Computed values

indium zinc oxide (amorphous, 1 In per 1 Zn), Zn atom (bonded to 5 O at 1.92 to 2.29 Å), non-defective cell, melt-quench realization 2 | LAK on r2SCAN geometries (remark: such values missed their lab check; a learned potential made the glass; the sign means little, as η is near 1) | quadrupole coupling C_Q of ⁶⁷Zn: 17.5 MHz
gaseous SnCp(OH), name: (cyclopentadienyl)(hydroxo)tin | binary-encounter-Bethe (BEB) theory on Hartree-Fock orbitals with an ωB97M-V threshold (remark: not checked against measurements) | peak total electron-impact ionization cross section: 16.8 Å² | electron energy at the peak of the ionization cross section: 70 eV
zb-AlN:Dy with Dy on 4.17% of cation sites, stress-free, Al46Dy2N48 SQS supercell, one configuration | LDA (remark: not checked against measurements) | energy relative to the wurtzite phase: 51.5 meV per formula unit
reaction cyclo[C(CH3)CH2CH2CHCH]* → MeCpH* + H* on Rh(211), MeCpH: 1-methylcyclopentadiene | RPBE//rev-vdW-DF2 | activation barrier from the adsorbed reactant: 0.34 eV
gas-phase ion-pair formation e⁻ + PdCp(allyl) → Pd(allyl)⁺ + Cp⁻ + e⁻ | ωB97M-V//ωB97X-D3(BJ) (remark: not checked against measurements) | thermochemical threshold energy at 0 K: 7.59 eV
model native oxide of Cu: Cu2O(100), bridging OH coverage 5.6 per nm², (dimethylamino)trimethylsilane adsorbed, 1.43 nm² supercell, gas pressure 10 Pa | transition-state theory on r2SCAN+rVV10 (remark: not checked against measurements) | log10 of the equilibrium fractional coverage by the intact molecule, ignoring reactions (250 °C): -4.9
an isolated pair of neutral Ru and Os atoms, lowest electronic state found, classical scattering by the repulsive part of the potential, by centre-of-mass energy | scalar-relativistic ωB97M-V (remark: not checked against measurements) | momentum-transfer cross section (at 100 eV): 4.77 Å² | momentum-transfer cross section (at 300 eV): 3.28 Å² | momentum-transfer cross section (at 1000 eV): 1.98 Å² | momentum-transfer cross section (at 3000 eV): 1.12 Å²
amorphous Si3N4 with 4.3 NH2 and 4.3 NH per 100 Å² of surface, reaction [CHO2]* + Ru(tmm)(CO)3 → [CHO2]Ru(tmm)(CO)2* + CO (Ru(tmm)(CO)3 = tricarbonyl(trimethylenemethane)ruthenium) at a full inhibitor layer of HCOOH (bound by HCOOH + NH2* → CHO2* + NH3; 4.3 per nm²), less one molecule per cell,, 1.16 nm² supercell, gas pressure 10 Pa | transition-state theory on optB88-vdW//r2SCAN+rVV10 (remark: not checked against measurements; its edge-sharing tetrahedra may be unusually reactive; one patch of a glass that a learned potential made; the slab has a lower form; with estimated vibrations) | log10 of the net rate per site in s⁻¹, ignoring competing reactions (150 °C): -10.2 | log10 of the net rate per site in s⁻¹, ignoring competing reactions (250 °C): -8.3 | log10 of the net rate per site in s⁻¹, ignoring competing reactions (350 °C): -7.0
bare Ta(110) surface, ordered monolayer of the thiol C12H26S (R-SH → RS* + ½ H2, R = dodecyl), 4.35 molecules/nm², 1 per cell | r2SCAN+rVV10 on rev-vdW-DF2 geometries (remark: not checked against measurements) | reaction energy per molecule (from the uncoated surface and the gas, negative if favourable): -3.96 eV | work function of the uncoated surface: 5.01 eV
Ag (space group Fm-3m, No. 225), isolated 4.98 nm thick (111) slab, 21 monolayers, 300 K, transport along [10-1] | PBEsol + non-self-consistent spin-orbit coupling on rescaled r2SCAN geometries (remark: not checked against measurements) | ballistic conductance per width: 57.7 G₀/nm | ballistic conductance per cross-sectional area: 0.910 ×10¹⁵ S/m² | ratio to the bulk's ballistic conductance per area: 0.983 | ratio to the bulk's conductivity (at the same constant relaxation time): 0.936
Si2N2O (space group Cmc21), interstitial H, net spin 0 μB at charge +1 and 1 μB at charge 0 | HISS (remark: a lower electronic state was found; one charge is never the lowest (negative U); from an extrapolated curve; such values missed their lab check) | relaxation energy (charge 0, from the geometry of charge +1): 3.44 eV
gas-phase conversion of GaF3 to Ga(CH3O)F2 via protonolysis by CH3OH with release of HF | collision-limit rate theory on CCSD(T)//ωB97X-D3(BJ) (remark: the same calculation in ωB97M-V missed its lab check on rates; no saddle was found, and the real rate may be far lower; the pair may be trapped as a complex) | log10 of an upper bound on the rate constant in cm³ molecule⁻¹ s⁻¹ (100 °C, high-pressure limit): -11.1 | log10 of an upper bound on the rate constant in cm³ molecule⁻¹ s⁻¹ (200 °C, high-pressure limit): -10.7 | log10 of an upper bound on the rate constant in cm³ molecule⁻¹ s⁻¹ (300 °C, high-pressure limit): -10.4 | log10 of an upper bound on the rate constant in cm³ molecule⁻¹ s⁻¹ (400 °C, high-pressure limit): -10.3
potassium-doped ZrO2 in the polar Pca2_1 phase, K on 6.25% of cation sites with compensating V_O on 4.69% of O sites, stress-free, Zr30K2O61 SQS supercell, one configuration | r2SCAN+rVV10 (remark: a more distorted form of the stress-free polar phase is lower) | mean Bader charge of K: 0.82 e | mean Bader charge of Zr: 2.67 e | mean Bader charge of O: -1.34 e
gas-phase dissociative electron attachment e⁻ + SiCl(OMe)2 → SiCl(OMe)⁻ + OCH3 | r2SCAN-D4//ωB97X-D3(BJ) (remark: not checked against measurements) | thermochemical threshold energy at 0 K: 2.34 eV
indium gallium oxide (amorphous, 1 In per 1 Ga), hydroxyl's H at interstitial H (charge +1) | LAK on r2SCAN geometries (remark: such values missed their lab check, which had only other elements; a learned potential made the glass; some sites include a lasting rearrangement of the glass) | size of the quadrupole coupling C_Q of ²H (mean over the 3 sites where its O is bonded to 3 In): 0.251 MHz | size of the quadrupole coupling C_Q of ²H (mean over the 4 sites where its O is bonded to 1 In and 1 Ga): 0.183 MHz
the gas-phase reaction Pt(iPr-amd)2 + H2O → Pt(OH)(iPr-amd) + HiPr-amd, iPr-amd: N,N'-diisopropylacetamidinato | PBE0-D3(BJ) (remark: not checked against measurements) | reaction enthalpy at 298 K: 134.6 kJ/mol | reaction entropy at 298 K and 1 bar: 72 J/(mol K)
S substituting for one Ti atom at a depth of 4.2 Å in Al-terminated γ-TiAl(110), indexing convention: 4 atoms per unit cell | BEEF-vdW on rescaled rev-vdW-DF2 geometries (remark: the same calculation in rev-vdW-DF2 missed its lab check on pure metals) | substitution energy (S taken from gaseous H2S minus H2, Ti returned to solid Ti): 0.43 eV
amorphous indium gallium zinc oxide with an atomic ratio of In:Ga:Zn = 2:1:3, Zn atom (neighbours O at 1.89, 1.95 and 1.99 Å; nearest metal In at 2.80 Å; 1.53 Å from the defect) at an O vacancy (charge +1; the missing O was bonded to 1 In and 2 Zn; nearest metals Zn at 1.5 Å, In at 2.0 Å, Zn at 2.6 Å, Zn at 3.3 Å and Zn at 3.4 Å) | LAK on r2SCAN geometries (remark: a learned potential made the glass; it may ionize in a larger cell; this form is never the stable one in HSE06) | net s spin on the atom (in its PAW sphere): 0.015 electrons | net p spin on the atom (in its PAW sphere): 0.024 electrons | net d spin on the atom (in its PAW sphere): 0.017 electrons
amorphous indium gallium zinc oxide with an atomic ratio of In:Ga:Zn = 4:1:1, O atom (bonded to 2 In and 2 Zn at 2.05 to 2.15 Å), non-defective cell, melt-quench realization 2 | LAK on r2SCAN geometries (remark: such values missed their lab check; a learned potential made the glass) | quadrupole coupling C_Q of ¹⁷O: -1.10 MHz
methyl-functionalized amorphous SiO2 (model of SiOCH) with 2.8 Si-CH3/nm² and 1.4 OH/nm², bis(ethylcyclopentadienyl)ruthenium adsorbed on a full inhibitor layer of 1,3-diisopropylimidazol-2-ylidene (bound by IiPr + H* → C9H17N2*; 0.7 per nm²), 1.45 nm² supercell | transition-state theory on r2SCAN+rVV10 (remark: not checked against measurements; one patch of a glass that a learned potential made; the slab may have a lower form; with estimated vibrations) | Arrhenius activation energy of molecular desorption (250 °C): 0.74 eV | log10 of the prefactor of molecular desorption in s⁻¹ (250 °C): 18.2 | log10 of the rate constant of molecular desorption in s⁻¹ (150 °C): 9.4 | log10 of the rate constant of molecular desorption in s⁻¹ (250 °C): 11.1 | log10 of the rate constant of molecular desorption in s⁻¹ (350 °C): 12.2
the gas-phase dissociative electron attachment e⁻ + SiMe2(OMe) → SiMe(OMe)⁻ + CH3 | B2GP-PLYP-D3(BJ)//ωB97X-D3(BJ) (remark: not checked against measurements) | thermochemical threshold energy at 0 K: 2.12 eV
aqueous conversion of [Cu(C3H4N2)(H2O)2]⁺ (distorted T-shaped, singlet, ligand bound by 1 ring N, protonated at ring N) to [Cu(C3H4N2)(H2O)]⁺ (linear, singlet, ligand bound by 1 ring N, protonated at ring N), balanced by liquid water; ligand, in any protonation state: imidazole | PBE0-D3(BJ)/SMD//B3LYP-D4 with no outer waters (remark: not checked against measurements) | standard Gibbs energy change at 25 °C: -5.2 kJ/mol
clean surface of InGaZnO4 in the amorphous phase, C atom (bonded to 3 H and N; one of 4 alike) of intact adsorbed SiMe2(NMe2)2, adsorbate coverage of 0.86 per nm² | r2SCAN ΔSCF on r2SCAN+rVV10 geometries (remark: its lab check passed, but had no case like this; one small patch, and a learned potential made the glass) | core-level C 1s binding energy (from the vacuum level of the adsorbate-free surface, calibrated to one measured line): 291.94 eV
HCHO adsorbed on bare Cu(111), coverage 1.14 per nm², intact | r2SCAN+rVV10 | shortest bond from adsorbate O to surface Cu: 2.05 Å | shortest bond from adsorbate C to surface Cu: 2.04 Å | largest change in C-O bond length on adsorption: 0.139 Å | largest change in C-H bond length on adsorption: -0.018 Å
gaseous CrI, name: chromium monoiodide | r2SCAN-D4//ωB97X-D3(BJ) (remark: not checked against measurements; probably a little low, as the bonds to iodine come out too short) | vertical electron affinity: 1.32 eV
NHNH(a) → NHN(a) + H(a) on the Ru(10-15) facet | r2SCAN+rVV10//rev-vdW-DF2 (remark: the same calculation in rev-vdW-DF2 missed its lab check) | activation barrier from the adsorbed reactant: 1.04 eV | energy of the transition state relative to the gas-phase reactant: -2.46 eV
monoclinic ZrO2(001) with a bridging hydroxyl coverage of 7.5 OH/nm², reaction O-H* + AlMe2Cl → O-AlMeCl* + CH4 (first ligand exchange), 1.07 nm² surface cell | transition-state theory on r2SCAN+rVV10 (remark: this method missed its lab check on barriers) | log10 of the rate constant of crossing the barrier in s⁻¹ (from the adsorbed state, 100 °C): 4.4 | log10 of the rate constant of crossing the barrier in s⁻¹ (from the adsorbed state, 200 °C): 6.2 | log10 of the rate constant of crossing the barrier in s⁻¹ (from the adsorbed state, 300 °C): 7.3 | log10 of the rate constant of crossing the barrier in s⁻¹ (from the adsorbed state, 400 °C): 8.1
4H-SiC (space group P6_3mc, No. 186), La-on-C substitution, Wyckoff site 2b, CN = 4 (Si), d_avg = 1.88 Å, elemental reservoirs | r2SCAN with HSE06 band edges (remark: not converged with the cell's size; not checked against measurements) | formation energy with Fermi level in mid gap: 11.54 eV | most stable charge with Fermi level in mid gap: 2 e
pseudomorphic Ag/Hf(0001) | r2SCAN+rVV10 (remark: this method missed its lab check on wetting; the slab's magnetism may be an artefact) | energy per atom to add monolayer 1 from the unstrained bulk metal (negative if it wets): -0.40 eV | energy per atom to add monolayer 2 from the unstrained bulk metal: 0.16 eV | energy per atom to add monolayer 3 from the unstrained bulk metal: 0.20 eV | change in surface energy from the first monolayer, against the bulk metal: -0.73 J/m² | binding energy per atom of the first monolayer against free atoms (positive if bound): 3.57 eV | energy per atom to bury the first monolayer under the substrate's top layer: 0.96 eV
initially clean anatase TiO2(101) after substitution of 3.4 O atoms per nm², each by 2 Cl, 1.16 nm² surface cell | r2SCAN+rVV10 | number of broken back bonds in the cell: 0.0
interstitial H near the interface of HfO2/SiO2 on Si(001), 0.2 Å into the amorphous SiO2 from interface 1, the upper (001) face of Si against SiO2, bonded to 2 Si at charge +1, bonded to 1 Si at charge -1 | r2SCAN (remark: one site in one model; a metastable level in HSE06; its depth differs with its charge; the same calculation in HSE06 missed its lab check) | transition level above valence band of Si (+1/0): 0.49 eV
monoclinic HfO2(010) between W(110) electrodes with 5.6 more O per nm², O atom (bonded to 2 Hf at 2.00 to 2.06 Å and 1 W at 2.01 Å; 1.9 Å into the monoclinic HfO2(010) from the electrode's outer plane) in a stack | r2SCAN ΔSCF (remark: atoms' shifts narrowly missed their lab check; one small model of the interface; the shift's zero is unsure by a few tenths of an eV) | core-level O 1s binding-energy shift (relative to the mean line 3 to 5.5 Å from the metal in the monoclinic HfO2(010)): -0.65 eV